Simulation summary

Formula  Space group  System  Functional  Remark  Result  observed
alpha-Mg3Bi2  P-3m1, no. 164  -  optB86b-vdW  -  lowest optical phonon frequency at Γ (imaginary shown as negative) 51.75 cm-1  -
FePdNiPt  P4/mmm, no. 123  -  EAM (force field)  -  atomic volume 13.0 Å³/atom  -
BaTiS3  Amm2, no. 38  -  hybrid DFT (HSE06)  doubtful: the step to a band edge, which was taken from another method's bands, may not hold here  calculated lowest direct band-gap energy E_dir 1.091 eV  BaTiS3 (hexagonal, P63cm): band gap = 0.3 eV (approximate value)
Ba2HgFeS4  P4/mmm, no. 123  +1% biaxial strain in (110), no Poisson relaxation  DFT (PBE)  -  DOS(E_F) 0.324 states/eV per atom; spin polarisation in the vicinity of the Fermi level -79.74 %; largest local magnetic moment (spin contribution) 2.998 μ_B  -